Calculated properties

r2SCAN gives a dilute H solute in C2SiV3 [P63/mmc] an E_sol(H_C) of -0.39 eV, a solution energy of H on the C site at saturation of -0.14 eV and a H_C defect relaxation volume ΔV_rel of -0.1 Å^3.